ilmenite-type TlSbO3 [R-3] | r2SCAN with spin–orbit coupling | spin splitting of the valence band 0.00 meV | k-linear spin-splitting coefficient of the valence band 0.00 eV Å | conduction-band spin splitting Δc 0.00 meV | SOC-induced spin-splitting parameter α (conduction band) 0.00 eV Å
rhombohedral Rb3K3CaBr8 [R-3m] | r2SCAN with spin–orbit coupling | spin splitting of the valence band 0.00 meV | k-linear spin-splitting coefficient of the valence band 0.00 eV Å | conduction-band spin splitting Δc 0.00 meV | SOC-induced spin-splitting parameter α (conduction band) 0.00 eV Å
Sr(ClO4)2·4H2O [P-1] | r2SCAN with spin–orbit coupling | spin splitting of the valence band 0.00 meV | k-linear spin-splitting coefficient of the valence band 0.00 eV Å | conduction-band spin splitting Δc 0.00 meV | SOC-induced spin-splitting parameter α (conduction band) 0.00 eV Å
monoclinic C6H11NO3S [C2] | r2SCAN with spin–orbit coupling | spin splitting of the valence band 0.00 meV | conduction-band spin splitting Δc 0.00 meV